Computed values

When PH3 on Cu(100)-c(2×2)-Cl (0.5 ML Cl in fourfold hollows) (intact molecule, surface coverage 0.99 nm^-2) is calculated with r2SCAN+rVV10, the shortest nonbonded distance from adsorbate P to surface Cl is 3.56 Å and the largest change in P-H bond length on adsorption is 0.001 Å.